First-principles data

Si monovacancy near the interface between HfO$_{2}$ and Si(001), Si region, 3.1 Å from its upper (001) boundary with HfO$_{2}$ (interface no. 1), 4 Si in the site's first coordination shell
functional: HSE06
remark: one site in one model; includes a wider rearrangement of the stack; the carrier is trapped on other atoms nearby; this method missed its lab check
defect level (+1/0) above E$_{V}$ of silicon: 0.77 eV
E$_{CBM}$(Si) − ε(+1/0): 0.35 eV
(+1/0) charge transition level above the VBM of amorphous HfO$_{2}$: 2.98 eV
conduction band minimum of amorphous HfO$_{2}$ minus the (+1/0) charge transition level: 2.57 eV